DFT results

With r2SCAN + spin-orbit coupling, we obtain for BiAuS2 in R-3m a valence-band spin splitting of 0.00 meV, a coefficient α of the SOC-induced valence-band spin splitting of 0.00 eV Å, a spin-splitting energy ΔE (CB) of 0.00 meV and a spin-splitting coefficient α_CB of 0.00 eV Å.
With r2SCAN + spin-orbit coupling, we obtain for orthorhombic KH₂SCl in Pmma, orthorhombic a valence-band spin splitting of 0.00 meV, a coefficient α of the SOC-induced valence-band spin splitting of 0.00 eV Å, a spin-splitting energy ΔE (CB) of 0.00 meV and a spin-splitting coefficient α_CB of 0.00 eV Å.